Calculated properties

Q: What does LDA give for Ni4BPb (P4/mmm, no. 123)?
A: The formation enthalpy is -0.04 eV atom⁻¹.

Q: What does GGA-PBEsol give for Heusler Co2FeGe?
A: The average Fermi velocity is 2.188 10⁵ m/s, the DOS spin polarization near EF is -66.50 % and the largest local spin magnetic moment μ_spin is 2.804 μB.